DFT results

CuLa₂Ca [Cmcm] | r²SCAN | occupation n_5d per La atom: 2.6 | centroid of the occupied La 5d PDOS (EF = 0): -1.20 eV | occupation n_4f per La atom: 0.1 | centroid of the occupied La 4f PDOS (EF = 0): -1.15 eV | occupation n_3d per Cu atom: 9.7 | centroid of the occupied Cu 3d PDOS (EF = 0): -3.27 eV
PdMnY₂O₆ [P2₁/c] | r²SCAN+U | occupation n_4d per Y atom: 1.2 | band center ε_4d − E_VBM of occupied Y states: -4.37 eV | occupation n_3d per Mn atom: 4.8 | band center ε_3d − E_VBM of occupied Mn states: -4.89 eV | occupation n_4d per Pd atom: 8.4 | band center ε_4d − E_VBM of occupied Pd states: -3.33 eV
Zn₂Au₃Mn [P4/mmm] | r²SCAN | occupation n_3d per Mn atom: 5.5 | centroid of the occupied Mn 3d PDOS (EF = 0): -3.46 eV | occupation n_5d per Au atom: 9.8 | centroid of the occupied Au 5d PDOS (EF = 0): -5.13 eV | occupation n_3d per Zn atom: 10 | centroid of the occupied Zn 3d PDOS (EF = 0): -7.90 eV
InPd₆Mo [P4/mmm] | r²SCAN | occupation n_4d per Mo atom: 5.0 | centroid of the occupied Mo 4d PDOS (EF = 0): -3.01 eV | occupation n_4d per Pd atom: 9.3 | centroid of the occupied Pd 4d PDOS (EF = 0): -3.24 eV | occupation n_5s per In atom: 1.2 | centroid of the occupied In 5s PDOS (EF = 0): -6.13 eV
Ti₂LaSr₂O₇ [Cm] | r²SCAN+U | occupation n_2p per O atom: 5.0 | centroid of the occupied O 2p PDOS (EF = 0): -5.26 eV
Cu4Zn3Al2 [P-3m1] | r²SCAN | occupation n_3d per Cu atom: 9.8 | centroid of the occupied Cu 3d PDOS (EF = 0): -4.03 eV | occupation n_3d per Zn atom: 10 | centroid of the occupied Zn 3d PDOS (EF = 0): -8.19 eV | occupation n_3p per Al atom: 3.2 | centroid of the occupied Al 3p PDOS (EF = 0): -4.33 eV
Rb6UMo4O18 [C2/c] | r²SCAN | occupation n_4p per Rb atom: 6.0 | band center ε_4p − E_VBM of occupied Rb states: -8.16 eV | occupation n_6d per U atom: 1.7 | band center ε_6d − E_VBM of occupied U states: -3.06 eV | occupation n_5f per U atom: 2.6 | band center ε_5f − E_VBM of occupied U states: -1.54 eV
Ta2NiSe5 [Cmcm] | r²SCAN+rVV10 | occupation n_3d per Ni atom: 8.8 | centroid of the occupied Ni 3d PDOS (EF = 0): -2.23 eV | occupation n_5d per Ta atom: 3.8 | occupation n_4p per Se atom: 4.4 | centroid of the occupied Se 4p PDOS (EF = 0): -3.57 eV
aluminum thiophosphate (AlPS₄) [C2/m] | r²SCAN+rVV10 | occupation n_3p per Al atom: 1.7 | occupation n_3p per P atom: 2.8 | occupation n_3p per S atom: 4.5 | band center ε_3p − E_VBM of occupied S states: -2.78 eV
RuLa₂N₃ [Immm] | r²SCAN | occupation n_5d per La atom: 1.4 | centroid of the occupied La 5d PDOS (EF = 0): -2.61 eV | occupation n_4f per La atom: 0.2 | centroid of the occupied La 4f PDOS (EF = 0): -1.81 eV | occupation n_4d per Ru atom: 6.3 | centroid of the occupied Ru 4d PDOS (EF = 0): -3.11 eV
CoBa₂SbO₆ [I4/mmm] | r²SCAN+U | occupation n_5p per Ba atom: 5.9 | band center ε_5p − E_VBM of occupied Ba states: -10.08 eV | occupation n_3d per Co atom: 6.8 | band center ε_3d − E_VBM of occupied Co states: -4.82 eV | occupation n_5s per Sb atom: 0.7 | band center ε_5s − E_VBM of occupied Sb states: -7.96 eV
InScMnF₆ [P312] | r²SCAN+U | occupation n_5p per In atom: 0.3 | band center ε_5p − E_VBM of occupied In states: -4.68 eV | occupation n_2p per F atom: 5.6 | band center ε_2p − E_VBM of occupied F states: -4.50 eV
ThCeNa₂Te₄ [P2/m] | r²SCAN+rVV10 | occupation n_5d per Ce atom: 1.9 | occupation n_4f per Ce atom: 1.3 | centroid of the occupied Ce 4f PDOS (EF = 0): -0.87 eV | occupation n_6d per Th atom: 2.6 | occupation n_5f per Th atom: 0.5 | centroid of the occupied Th 5f PDOS (EF = 0): -2.85 eV
InZnSr [Pnma] | r²SCAN | occupation n_3d per Zn atom: 10 | centroid of the occupied Zn 3d PDOS (EF = 0): -7.23 eV | occupation n_5s per In atom: 1.6 | centroid of the occupied In 5s PDOS (EF = 0): -5.39 eV | occupation n_5p per In atom: 3.3 | centroid of the occupied In 5p PDOS (EF = 0): -1.63 eV
PdNi₃Ti₂ZrAs₄ [Pm] | r²SCAN | occupation n_4d per Pd atom: 9.2 | centroid of the occupied Pd 4d PDOS (EF = 0): -3.89 eV | occupation n_4s per As atom: 1.6 | centroid of the occupied As 4s PDOS (EF = 0): -12.24 eV | occupation n_4p per As atom: 3.8 | centroid of the occupied As 4p PDOS (EF = 0): -4.41 eV
Ti5Si2Bi [I4/mcm] | r²SCAN | occupation n_3d per Ti atom: 3.0 | centroid of the occupied Ti 3d PDOS (EF = 0): -1.33 eV | occupation n_3p per Si atom: 3.1 | centroid of the occupied Si 3p PDOS (EF = 0): -3.15 eV | occupation n_6s per Bi atom: 1.6 | centroid of the occupied Bi 6s PDOS (EF = 0): -11.90 eV